[SevenNet-0 (machine-learned potential)] Pt2Zn3 in P63/mmc: lowest optical phonon at the zone centre (negative if imaginary) = 42.14 cm⁻¹
[PBE] Cs6ZnSnTe6 in No. 8 (remark: doubtful): mean electron mass = 0.58 electron masses